Simulation summary

* Ba3Sc2O6 (barium scandium oxide) (I4/mmm, #139), fixed Ba3In2O6 cell: DFT (PBEsol) hole mass (harmonic mean over directions) 1.367 m_e